| compound | space group | system | method | remark | result |
|---|---|---|---|---|---|
| a-In2O3 | - | O atom (bonded to 3 In; 3.78 Å from the defect) at interstitial H (charge +1; as a hydroxyl; nearest metals In at 2.6 Å, In at 2.8 Å, In at 2.9 Å, In at 3.2 Å and In at 3.3 Å) | r²SCAN | such values missed their lab check; a learned potential made the glass | quadrupole coupling C_Q of ¹⁷O 5.14 MHz; field-gradient asymmetry η 0.36 |
| Ru | P63/mmc | compression ∥ [2-1-10], all other σij = 0 | r²SCAN | past the first instability in r2SCAN | stiffness of the softest long-wavelength acoustic wave (at 14% compressive strain) 19.8 GPa; stiffness of the softest long-wavelength acoustic wave (at 15.3% compressive strain) -3.1 GPa |
| the gas-phase dissociative ionization e⁻ + BF3(NH3) → BF2(NH3)⁺ + F + 2 e⁻ | - | - | PBE0-D3(BJ)//ωB97X-D3(BJ) | not checked against measurements; a structure keeps a stray imaginary mode | thermochemical threshold energy at 0 K 12.58 eV |
| a-InGaZnO4 cooled at a rate of 270 × 10¹² K/s | - | Zn atom (bonded to 4 O at 1.93 to 2.00 Å), defect-free, melt-quenched sample 7 | r²SCAN with semicore states | such values missed their lab check; a learned potential made the glass | quadrupole coupling C_Q of ⁶⁷Zn 12.9 MHz |